DFT results

When GaP containing 10^17 Zn atoms/cm³, grown at 900 °C and anion richness 0 (0 = anion-poor, 1 = anion-rich) is calculated with VASP (PBEsol with hybrid band edges) (remark: in holes, at the solubility limit), the log10 of the doping limit per cm³ is 18.52.